DFT results

With DFT-PBEsol, we obtain for SrTi2GeO6 in P4/mmm (remark: without LO-TO splitting) a top zone-centre optical mode of 775 cm⁻¹.
With DFT-PBE, we obtain for NaLaRu₂O₆ in Amm2 (+2% equibiaxial strain in (001)) a magnetic moment of 0.14 μB/atom.
Calculations on zinc-blende indium(III) antimonide in F4̄3m with DFT-PBE yield a density of 5.378 g/cm^3, a mean NN distance of 2.873 angstrom, a lattice parameter a of 6.636 angstrom and an avg. NN distance at the In site (4 neighbors) of 2.873 angstrom. In experiments on InSb (F-43m), the density is 5.8 g/cm³ (zincblende, 300 K) and a = 6.48 Å (cubic).
With DFT-PBEsol, we obtain for PbSrTi₂O₆ in Fm3̄m (+2% [001] uniaxial strain, lateral dimensions fixed) an E(ε) − E(0) of 4.280 meV/atom and a uniaxial stress (tension positive) of 5.991 GPa.
Calculations on HfSnS₄ in P3̄m1 (under uniaxial strain of -1.6% in the [112̄0] direction) with HSE06@PBE yield a calculated band-gap energy of 1.85 eV.
With PBE+U, we obtain for ZnCdCu₂F₈ in Cmme a magnetic moment of 0.17 μB/atom.
Calculations on Mg₄ReN₄ in P4̄3m with LAK yield a calculated band-gap energy of 0.00 eV.
Calculations on Ta₃C₂ in P6₃/mmc with DFT-PBEsol yield a volume of 13.1 Å³/atom.
With DFT (LDA), we obtain for AlB5N5P in P3m1 an average DOS within approximately ±0.4 eV of the Fermi level of 0.267 states/eV per atom.
With PBEsol+D3, we obtain for NaLiP2Se4 in Cm (remark: doubtful: the gap is so narrow that the bands may be inverted) an electron band mass of 0.08 m_e.
Calculations on a freestanding sheet of MnFeBr₄ (uniaxially strained in-plane by +4%, normal to a shortest lattice vector) with DFT-r2SCAN yield an electron affinity (EA) of 4.71 eV.
With GFN1-xTB (tight binding), we obtain for HfTi₅C₃N₃ in Pm a lowest optical phonon frequency at Γ (imaginary shown as negative) of 105.6 cm⁻¹.
Calculations on silicon dicarbide in P3̄m1 (+1% equibiaxial strain in (0001)) with DFT-r2SCAN yield a volume of 9.3 Å³/atom.
With MACE-MPA-0 (machine-learned potential), we obtain for Ta₂Al₃C₄ in P6₃/mmc a volume of 11.3 Å³/atom.
Calculations on Na₃Bi₂PS₆ in P3̄m1 with DFT-PBE yield a calculated band-gap energy of 0.19 eV.
With rVV10, we obtain for CaF2-type nickel disilicide a compression modulus of 134 GPa.